Calculated properties

Q: What does DFT-r2SCAN give for tetragonal RbKInGa₂ intermetallic (space group I4/mmm, #139)?
A: The formation energy is -0.23 eV atom⁻¹.

Experimentally, Na2O2 (P-62m) has a density of 2.61 g/cm³.
Q: What does r²SCAN+rVV10 give for hexagonal Na₂O₂ (sodium peroxide) (space group P6̄2m, #189)?
A: The calculated density is 2.71 g/cc, the E_compound − E_competing phases is -83 meV/atom and the crystal binding energy relative to isolated atoms is 3.23 eV atom⁻¹.

Task: estimate the DFT-r2SCAN result for monoclinic LuRuO₄ (lutetium ruthenium oxide) (space group C2/c, #15).
Answer: calculated density 8.18 g/cc, E_compound − E_competing phases 56 meV/atom and crystal binding energy relative to isolated atoms 5.88 eV atom⁻¹

Q: What does HSEsol give for cubic RaTe (radium telluride) (space group Pm3̄m, #221)?
A: The total magnetic moment per atom is 0.00 μ_B/atom.

Q: What does DFT-PBE give for ZrIrB (space group Pnma)?
A: The B0 is 220 GPa.

Q: What does r²SCAN+rVV10 give for Pb6Te5I2 (space group C2/m)?
A: The mean atomic volume is 36.6 Å³/atom.

Task: estimate the DFT-HSE06 result for monoclinic KTlO (potassium thallium oxide) (space group C2/m, #12).
Answer: calculated Eg 1.85 eV

Task: estimate the DFT-r2SCAN result for cubic Rb₂TcBr₆ (rubidium technetium bromide) (space group Fm3̄m, #225).
Answer: maximum local magnetic moment 2.22 μB, saturation magnetisation μ_0M_s 0.00 T and ferromagnetic stabilization energy relative to the lowest competing magnetic order -9 meV per magnetic atom